Computed values

Q: What does PBEsol give for a Nb_Ti center in rhombohedral Ti2CAs (R-3m, no. 166) (on 1 of 14 sublattice sites)?
A: The substitutional energy is 0.52 eV.